Simulation summary

Within r2SCAN+D3(BJ), a neutral H interstitial in Au (Fm-3m) (27-atom cell, from the pure elements) (remark: doubtful: it includes the strain energy of another functional's geometry) is found to have a formation enthalpy of 0.8 eV.
Within PW91, a neutral Ga-on-B antisite in calcite-type GaBO3 (R-3c) (40-atom cell) is found to have a calculated largest energy gap near the Fermi level of 3.566 eV and a calculated E_LUMO − E_HOMO of 3.566 eV.
The (11-20) face of rhombohedral GeS (R3m) (15.0 Å slab) was studied in DFT-PBEsol (remark: doubtful: the cells may differ in a second way, such as a distortion that only some of them made, so their differences needn't come from the stated change), where its surface energy equals 0.3 J m⁻².
Within HSE06@PBE, the (010) face of orthorhombic zirconium oxide (ZrO2) (Pca21) (15.3 Å slab) is found to have an electron affinity (EA) of 3.1 eV. Experimentally, ZrO2 (phase not stated) has an electron affinity of 2.4 eV.
Within PBE+D3(BJ), a two-dimensional crystal of monoclinic Sb2OTe2 (C2/m) (layer number N = 1) is found to have a hole effective mass (harmonic mean over directions) of 0.478 m_e.
Within PBE+D3, the (10-10) face of 4H-SiC (P63mc) (H-terminated 10.7 Å slab) is found to have a VBM depth below vacuum of 5.0 eV.
Within DFT-PBE, tetragonal LaGe2TaO8 (I-4m2) (remark: doubtful) is found to have a hole effective mass (harmonic mean over directions) of 0.842 m_e.
Within DFT (r2SCAN), monoclinic tantalum niobium vanadium carbide (Ta3Nb4VC8) (Cm) is found to have a ΔHf of -0.3 eV atom⁻¹.
monoclinic NaCaHSiO4 (P21) was studied in DFT-PBEsol, where its mean bond length at the Na site for 6-fold coordination equals 2.416 Å.
Within WC, the (001) surface of CrB (Cmcm) (5.8 Å film) (remark: doubtful) is found to have a work function of 4.5 eV. As measured, CrB (Cmcm) has a work function of 3.03 eV (298 K).
Sn2Si2GeC3 (Cm) was studied in DFT-PBE, where its volume equals 16 A^3/atom.
N substituting for O (site 1 of 2) in HfZrGe2O8 (I-4) (1 in 16) was studied in DFT-PBE (remark: doubtful: it includes the strain energy of another functional's geometry), where its ΔE_sub equals 4.5 eV.
Within DFT-PBEsol, a (110) film of HfCoSi (about 8 Å thick (on the ordered crystal's own axes), with Pt for the outermost Co) is found to have a near-Fermi-level density of states (DOS, window half-width ≈ 0.2 eV) of 0.768 states/eV per atom.
The (11-20) surface of H2Cd2O2BrCl (P3m1) (5.5 Å film) was studied in hybrid DFT (HSE06), where its calculated lowest direct bandgap equals 4.197 eV.
Within DFT-PBE, the (010) face of orthorhombic titanium vanadium oxide (TiVO4) (Cmmm) (6.6 Å slab) is found to have a surface energy of 0.2 J m⁻².
The (001) face of orthorhombic titanium selenide (TiSe) (Pnma) (12.5 Å slab) was studied in PW91 (remark: doubtful: it includes the strain energy of another functional's geometry), where its surface energy equals 1.1 J m⁻².
Within DFT-PBEsol, a neutral Ru vacancy (site 1 of 3) in Ru5CuAl6 (Cmmm) (24-atom cell) is found to have a mean outward NN displacement Δr around the defect of -0.011 Å and a largest displacement of a host atom of 0.092 Å.
SnSTe (P3m1) was studied in r2SCAN+D3(BJ), where its near-Fermi-level density of states (DOS, window half-width ≈ 0.4 eV) equals 0.254 states/eV per atom.
Within DFT-PBEsol, a Si substitutional on In (SiIn) in trigonal indium gallium aluminum arsenide (InGaAlAs3) (P3m1) (1 out of 4) is found to have a calculated largest energy gap near the Fermi level of 0.403 eV and a calculated E_LUMO − E_HOMO of 0.000 eV.
A neutral vacant Mo site (VMo) in hexagonal tungsten molybdenum selenide (WMoSe4) (P-6m2) (-1.2% biaxial (0001) strain, 24-atom supercell, elemental reference states) was studied in optB86b-vdW (remark: doubtful: it includes the strain energy of another functional's geometry), where its formation enthalpy equals 5.0 eV.
A neutral Pt-on-Al antisite (11-fold site) in Pt2Al3 (P-3m1) (under -0.8% of biaxial strain in the (0001) plane, 45-atom cell) was studied in RPBE, where its near-Fermi-level density of states (DOS, window half-width ≈ 0.4 eV) equals 0.221 states/eV per atom.
Within PW91, a neutral vacant In site (VIn) in tetragonal indium gallium nitride (InGa2N3) (I-4m2) (30 atoms/cell) is found to have a net spin magnetization integrated over the cell of 3 Bohr magnetons and a largest atomic spin magnetic moment of 0.221 Bohr magnetons.
Within DFT (r2SCAN), beta-Si3N4 is found to have an εs of 8. When Si3N4 (P63/m) is measured, the static permittivity is 7.9 (β, ceramic, 298 K).
Within DFT (r2SCAN), the (10-10) face of gallium nitride (GaN) (8.3 Å slab) is found to have a VBM depth below vacuum of 5.9 eV. Experiment gives GaN (P63mc) an ionisation energy of 7.5 eV (p-type; sum of electron affinity and band gap).